V7Sn (space group I4/mmm), (1 1 0) facet, 4 V termination above V3Sn and, on the other side, V3Sn termination above 4 V | DFT-r2SCAN | surface energy γ̄ (mean of top and bottom surfaces): 2.18 J/m^2 | mean tensile surface stress averaged over in-plane directions: 1.3 N/m
Sr5In3 (space group I4/mcm), (101) surface, ending in Sr over Sr and In and, on the other side, ending in Sr over In | DFT-r2SCAN | surface energy γ̄ (mean of top and bottom surfaces): 0.59 J/m^2 | mean tensile surface stress averaged over in-plane directions: 0.3 N/m
TaRuPd2 (space group P4/mmm), (0 0 1) facet, TaRu termination above 2 Pd and, on the other side, 2 Pd termination above TaRu | DFT-r2SCAN | surface energy γ̄ (mean of top and bottom surfaces): 2.42 J/m^2 | mean tensile surface stress averaged over in-plane directions: 2.2 N/m
HgCd2S3 (space group Cmc21), (1 0 0) facet, CdS termination above CdS and, on the other side, HgS termination above CdS | r2SCAN+rVV10 | surface energy γ̄ (mean of top and bottom surfaces): 0.43 J/m^2 | mean tensile surface stress averaged over in-plane directions: 0.2 N/m
La6Mg23C (space group Fm-3m), (1 1 0) facet, half a plane of Mg termination above 2 La and, on the other side, half a plane of Mg termination above La2Mg11C | DFT-r2SCAN | surface energy γ̄ (mean of top and bottom surfaces): 0.89 J/m^2 | mean tensile surface stress averaged over in-plane directions: 0.5 N/m
NbFe4Ru (space group F-43m), (1 1 1) facet, Ru termination above Fe and, on the other side, 3 Fe termination above Nb | DFT-r2SCAN | surface energy γ̄ (mean of top and bottom surfaces): 2.62 J/m^2 | mean tensile surface stress averaged over in-plane directions: 1.8 N/m
PtP2O6 (space group Pmna), (0 1 0) facet, half a plane of Pt termination above 2 O | DFT-r2SCAN | surface energy γ̄ (mean of top and bottom surfaces): 1.10 J/m^2 | mean tensile surface stress averaged over in-plane directions: -1.0 N/m
Ba4Y2Cu5FeO14 (space group Cmmm), (110) surface, ending in half a plane of Ba over O, O and YCu and, on the other side, ending in half a plane of Ba over CuO and O | DFT-r2SCAN | surface energy γ̄ (mean of top and bottom surfaces): 1.13 J/m^2 | mean tensile surface stress averaged over in-plane directions: 1.7 N/m
HgGeTe (space group P3m1), (0001) surface, ending in Hg over Ge and, on the other side, ending in Te over Ge | r2SCAN+rVV10 | surface energy γ̄ (mean of top and bottom surfaces): 0.36 J/m^2 | mean tensile surface stress averaged over in-plane directions: 0.7 N/m
BaTi2As2O (space group P4/mmm), (1 0 1) facet, TiO termination above As and, on the other side, As termination above BaTi | DFT-r2SCAN | surface energy γ̄ (mean of top and bottom surfaces): 0.92 J/m^2 | mean tensile surface stress averaged over in-plane directions: 1.5 N/m
Sr3CoIrO6 (space group R-3c), (01-12) facet, half a plane of O termination above SrCo, O, O and Sr and, on the other side, O termination above half a plane of O and Sr | DFT-r2SCAN | surface energy γ̄ (mean of top and bottom surfaces): 1.22 J/m^2 | mean tensile surface stress averaged over in-plane directions: 0.3 N/m
Cu2HgO4 (space group I41/amd), (1 0 5) facet, O termination above O (out of HgO3) and 3 Cu and, on the other side, HgO2 (out of HgO3) termination above Cu | DFT-r2SCAN | surface energy γ̄ (mean of top and bottom surfaces): 0.78 J/m^2 | mean tensile surface stress averaged over in-plane directions: -0.4 N/m
Mg2Ir5AlB2 (space group P4/mbm), (2 1 0) facet, Mg termination above IrAl (out of Ir3Al) and Mg and, on the other side, Mg termination above 2 Ir (out of Ir3Al) and Mg | DFT-r2SCAN | surface energy γ̄ (mean of top and bottom surfaces): 2.32 J/m^2 | mean tensile surface stress averaged over in-plane directions: 2.3 N/m
SrAl12O19 (space group P63/mmc), (10-13) facet, half a plane of O termination above SrAl, O, Al, 2 O, 2 Al (out of 3 Al) and Al2O2 and, on the other side, Al (out of 3 Al) termination above half a plane of O and Al3O4 | DFT-r2SCAN | surface energy γ̄ (mean of top and bottom surfaces): 2.29 J/m^2 | mean tensile surface stress averaged over in-plane directions: -0.2 N/m
Cr4As3 (space group Cm), (0 0 1) facet, Cr termination above CrAs and, on the other side, CrAs termination above As | DFT-r2SCAN | surface energy γ̄ (mean of top and bottom surfaces): 1.01 J/m^2 | mean tensile surface stress averaged over in-plane directions: -0.1 N/m
CaLaBi6 (space group P4/mmm), (0 0 1) facet, CaBi termination above 2 Bi and, on the other side, 2 Bi termination above LaBi | r2SCAN+rVV10 | surface energy γ̄ (mean of top and bottom surfaces): 0.64 J/m^2 | mean tensile surface stress averaged over in-plane directions: 0.9 N/m
NbSe3 (space group P21/m), (0 0 1) facet, Se termination above Nb, half a plane of Se and Se and, on the other side, half a plane of Se termination above Nb, Se, Se, Se, 2 Se, Nb, Nb, 2 Se, Se, Se, Se, Se, Nb, Nb, 2 Se and Se | r2SCAN+rVV10 | surface energy γ̄ (mean of top and bottom surfaces): 0.46 J/m^2 | mean tensile surface stress averaged over in-plane directions: 0.1 N/m
MoCo3Al2 (space group P4/mmm), (001) surface, ending in half a plane of Al over Co | DFT-r2SCAN | surface energy γ̄ (mean of top and bottom surfaces): 2.92 J/m^2 | mean tensile surface stress averaged over in-plane directions: 1.8 N/m
beta-Nb2C (space group P-31m), (10-10) surface, ending in Nb2C over Nb2C | DFT-r2SCAN | surface energy γ̄ (mean of top and bottom surfaces): 3.10 J/m^2 | mean tensile surface stress averaged over in-plane directions: 0.5 N/m
La3Ti2O7 (space group I4/mmm), (001) surface, ending in La over O and, on the other side, ending in TiO2 over LaO | DFT-r2SCAN | surface energy γ̄ (mean of top and bottom surfaces): 1.17 J/m^2 | mean tensile surface stress averaged over in-plane directions: 0.6 N/m
MnFeAl2 (space group I4/mmm), (0 0 1) facet, MnFe termination above 2 Al and, on the other side, 2 Al termination above MnFe | DFT-r2SCAN | surface energy γ̄ (mean of top and bottom surfaces): 2.20 J/m^2 | mean tensile surface stress averaged over in-plane directions: 0.2 N/m
AlMo4S8 (space group F-43m), (100) surface, ending in 4 S over 2 Mo | DFT-r2SCAN | surface energy γ̄ (mean of top and bottom surfaces): 0.47 J/m^2 | mean tensile surface stress averaged over in-plane directions: 0.9 N/m
ScNbCo2Bi2 (space group Pmn21), (0 0 1) facet, half a plane of Co termination above Co and NbBi and, on the other side, half a plane of Co termination above ScBi | DFT-r2SCAN | surface energy γ̄ (mean of top and bottom surfaces): 1.66 J/m^2 | mean tensile surface stress averaged over in-plane directions: 0.5 N/m
TaV4W (space group F-43m), (3 1 1) facet, V termination above Ta and, on the other side, W termination above 3 V | DFT-r2SCAN | surface energy γ̄ (mean of top and bottom surfaces): 3.24 J/m^2 | mean tensile surface stress averaged over in-plane directions: 3.6 N/m